Calculated properties

Ba4Li3AgAs4 (Imm2) by GGA-PBEsol (remark: without LO-TO splitting) → top optical phonon 363 cm⁻¹
NbZr2SiC4 (P3m1, #156) by GGA-PBEsol (remark: without LO-TO splitting) → top optical phonon 732 cm⁻¹
In3GaSe3S (R3m), at 2 GPa by HSE06+D3(BJ) (remark: without LO-TO splitting) → top optical phonon 297 cm⁻¹
ordered Mg0.25Zn0.75O (R3m, #160) by GGA-PBEsol (remark: without LO-TO splitting) → top optical phonon 593 cm⁻¹
Ca2FeCo3Si2P2 (C2, #5), -1.2% biaxial strain in the (001) plane by PET-MAD-S 1.6 (machine-learned potential) (remark: without LO-TO splitting) → top optical phonon 408 cm⁻¹
α-AuTi3 (Pm-3m) by r2SCAN meta-GGA (remark: without LO-TO splitting) → top optical phonon 261 cm⁻¹
Ag3TaSSe3 (R3m, #160) by GGA-PBEsol (remark: without LO-TO splitting) → top optical phonon 378 cm⁻¹
CsKTe (R-3m, #166) by r2SCAN+D4 (remark: without LO-TO splitting) → top optical phonon 116 cm⁻¹
Pb2SnSe2Te (P-3m1, #164), +4.5% biaxial strain in the (10-10) plane, other dimensions held by rev-vdW-DF2 (remark: without LO-TO splitting) → top optical phonon 123 cm⁻¹
CaF2-type cobalt disilicide, +2.25% shear strain between [110] and [001] by HSE06 hybrid DFT (remark: without LO-TO splitting) → top optical phonon 356 cm⁻¹
indium trichloride (R-3, #148), at 3 GPa by MACE-MPA-0+D3(BJ) (machine-learned potential) (remark: without LO-TO splitting) → top optical phonon 298 cm⁻¹
Mg4Sc4ZnAg (Cmmm) by HSE06 hybrid DFT (remark: without LO-TO splitting) → top optical phonon 258 cm⁻¹
barium digermanide (P-3m1, #164) by DFT-LDA (remark: without LO-TO splitting) → top optical phonon 216 cm⁻¹
K2NiF4-type Ca2SiO4 (I4/mmm) by AM05 (remark: without LO-TO splitting) → top optical phonon 738 cm⁻¹
YAu2In2 (I4/mmm, #139) by PET-OMat-S (machine-learned potential) (remark: without LO-TO splitting) → top optical phonon 167 cm⁻¹
Ta3Nb3Pt2 (Pmm2) by MACE-MPA-0 (machine-learned potential) (remark: without LO-TO splitting) → top optical phonon 178 cm⁻¹
BiAsSe3 (R3m, #160), at 1 GPa by BLYP+D3(BJ) (remark: without LO-TO splitting) → top optical phonon 219 cm⁻¹
Li2HgSiS3Se (Cm, #8) by GGA-PBEsol (remark: without LO-TO splitting) → top optical phonon 519 cm⁻¹
MgScIrPt (F-43m, #216) by GGA-PBEsol (remark: without LO-TO splitting) → top optical phonon 311 cm⁻¹
CaMg2Bi2 (P-3m1, #164), at 0.5 GPa by GGA-PBEsol (remark: without LO-TO splitting) → top optical phonon 236 cm⁻¹
CaMgAgEu (F-43m, #216) by SOGGA (remark: not the ground state; without LO-TO splitting) → top optical phonon 209 cm⁻¹
B2NP (P-4m2, #115) by PET-OMat-S (machine-learned potential) (remark: without LO-TO splitting) → top optical phonon 945 cm⁻¹
K2CaH3F (Immm, #71) by PET-MAD-S 1.6 (machine-learned potential) (remark: without LO-TO splitting) → top optical phonon 1304 cm⁻¹
LiCaCoH6 (F-43m, #216) by GGA-PBEsol (remark: without LO-TO splitting) → top optical phonon 1885 cm⁻¹